Calculated properties

When RuNb3S6(10-10) (P6322) (terminated by half a layer of Nb2S4 over RuNb2S4) is calculated with DFT (r2SCAN), the surface energy γ is 1.54 J/m².
When LaPd4Pt2(1 0 1) (I4/mmm) (terminated by 2 Pd over Pt) is calculated with DFT (r2SCAN), the surface energy γ is 1.58 J/m².
We ran r2SCAN+U on CaFe3O5(0 0 1) (Cmcm) (terminated by half a layer of Fe over O) and found that its surface energy γ is 1.45 J/m².
When KHTeOF4(1 0 -1) (P21) (terminated by 2 F over Te) is calculated with DFT (r2SCAN), the surface energy γ is 0.13 J/m².
When the (20-1) surface of X2-Er2SiO5 (C2/c) (ending in O over O) is calculated with DFT (r2SCAN), the surface energy γ is 1.17 J/m².
We ran DFT (r2SCAN) on the (111) surface of B2 ScMg (Pm-3m) (ending in half a plane of Mg over Sc) and found that its surface energy γ is 1.34 J/m².
When DyFeO3 orthoferrite(0 0 1) (terminated by 2 O over O) is calculated with r2SCAN+U, the surface energy γ is 1.54 J/m².
When Ba3Sc(CO3)F7(2 2 1) (Cmcm) (terminated by F over O) is calculated with DFT (r2SCAN), the surface energy γ is 0.47 J/m².
We ran DFT (r2SCAN) on BaCuSeF(1 0 0) (P4/nmm) (terminated by BaCuSeF over BaCuSeF) and found that its surface energy γ is 0.49 J/m².
When Pb2Bi2Te5(10-11) (P-3m1) (terminated by half a layer of Te over Te and Te) is calculated with r2SCAN+rVV10, the surface energy γ is 0.55 J/m².
We ran DFT (r2SCAN) on Y5Co5Ga(0 1 0) (Cmcm) (terminated by 3 Y over 2 Co) and found that its surface energy γ is 1.01 J/m².
We ran DFT (r2SCAN) on La2Ni3(0 1 0) (Cmce) (terminated by La over Ni) and found that its surface energy γ is 0.80 J/m².
We ran DFT (r2SCAN) on the (100) surface of Co5B16 (Pmma) (ending in half a plane of B over B) and found that its surface energy γ is 2.29 J/m².
We ran DFT (r2SCAN) on MnNi4(1 0 1) (I4/m) (terminated by half a layer of Mn over Ni) and found that its surface energy γ is 2.42 J/m².
We ran DFT (r2SCAN) on HoNiGe2(0 1 0) (Cmcm) (terminated by Ge over Ho) and found that its surface energy γ is 1.54 J/m².
We ran DFT (r2SCAN) on the (103) surface of ThCr2Si2-type LaCo2P2 (I4/mmm) (ending in Co over P) and found that its surface energy γ is 1.13 J/m².
When KC6O3NH2Cl2(0 1 -1) (P-1) (terminated by half a layer of Cl over H) is calculated with r2SCAN+rVV10, the surface energy γ is 0.15 J/m².
We ran DFT (r2SCAN) on the (110) surface of normal spinel Mg2TiO4 (Fd-3m) (ending in half a plane of MgO2 over MgTiO2) and found that its surface energy γ is 1.90 J/m².
We ran DFT (r2SCAN) on Fe7Sn8(1 0 0) (P2/m) (terminated by half a layer of Fe over Sn) and found that its surface energy γ is 0.89 J/m².
We ran r2SCAN+U on MgZnCoF6(10-10) (P-31c) (terminated by ZnF2 (out of ZnCoF4) over CoF2 (out of ZnCoF4) and Mg2F4) and found that its surface energy γ is 0.88 J/m².
We ran r2SCAN+rVV10 on PdH2S4O14(1 0 0) (P21/c) (terminated by H over O) and found that its surface energy γ is 0.23 J/m².
We ran DFT (r2SCAN) on the (001) surface of CaSn (Cmcm) (ending in CaSn over CaSn) and found that its surface energy γ is 0.64 J/m².
When Rb2PbCr2O8(0001) (R-3m) (terminated by Rb over 3 O) is calculated with DFT (r2SCAN), the surface energy γ is 0.22 J/m².
We ran DFT (r2SCAN) on D022 TiAl3(1 0 1) (terminated by half a layer of Al over Al and Ti) and found that its surface energy γ is 1.88 J/m².